crystal  symmetry  case  method  remark  result
monoclinic zirconia  P2_1/c  substitutional N on the O site adjacent to substitutional Sc on the Zr site (NO–ScZr), S = 1/2 center of charge -1 and roughly C1 symmetry, on the O site coordinated by 4 Zr at 2.21 Å on average  HSE06  this charge is never the stable one  total nitrogen spin population 0.81 electrons; total oxygen spin population 0.18 electrons; total scandium spin population 0.02 electrons; total zirconium spin population -0.01 electrons
anatase (titanium dioxide)  -  substitutional N on the O site adjacent to substitutional Y on the Ti site (NO–YTi), q = -1, S = 1/2, approximately C_2v symmetry  DD-PBE0 on HSE06 geometries  this charge is never the stable one  total nitrogen spin population 0.84 electrons; total oxygen spin population 0.19 electrons; total titanium spin population -0.04 electrons; total yttrium spin population 0.01 electrons
zircon-type ZrSiO4  -  substitutional N on the O site (NO), q = +2, S = 1/2, approximately C1 symmetry  r²SCAN on HSE06 geometries  a lower, rearranged state exists  total nitrogen spin population 0.78 electrons; total oxygen spin population 0.22 electrons; total silicon spin population 0.01 electrons; total zirconium spin population -0.01 electrons
β-silicon nitride  -  substitutional Rh on the Si site (RhSi), spin-3/2 center with charge -2, near-Cs symmetry  HSE06  -  total nitrogen spin population 0.74 electrons; total rhodium spin population 2.10 electrons; total silicon spin population 0.16 electrons
sinoite (disilicon dinitride oxide)  -  substitutional Ni on the Si site (NiSi), q = +1, S = 5/2, approximately C1 symmetry  HSE06  -  total nitrogen spin population 2.58 electrons; total nickel spin population 1.98 electrons; total oxygen spin population 0.39 electrons; total silicon spin population 0.06 electrons